First-principles data

| formula | symmetry | system | functional | ionization energy [eV] |
|---|---|---|---|---|
| GaAlTeO6(100) surface | P-421m, #113 | 9.1 Å slab | r2SCAN meta-GGA | 8.11 |
| ferroelectric LiTaO3 | R3c | (11-20) surface, 10.4 Å film | HSE06 hybrid DFT | 7.91 |